## tetragonal Pt3V2 (I4/mmm, tetragonal), neutral interstitial B (B_{i}), 25-site supercell
DFT-PBEsol results
DOS near EF (about ±0.4 eV): 0.788 states/eV per atom

## AgCu5 (Cmmm), Mn substituting for Cu (site 2 of 3), 1 in 30
DFT-r2SCAN results
DOS near EF (about ±0.4 eV): 0.298 states/eV per atom
spin polarization around the Fermi energy: -5.30 %
net magnetic moment of the simulation cell (spin only): 4.401 μB
maximum local spin moment: 4.084 μB